1. β-Si3N4 (space group P63/m), P on Si's site next to Ti on Si's site, charge 0, spin 1/2, about C1 symmetry: PBEsol on HSE06 geometries spin population summed over all N atoms 0.15 electrons, spin population summed over all P atoms 0.02 electrons, spin population summed over all Si atoms 0.11 electrons, spin population summed over all Ti atoms 0.72 electrons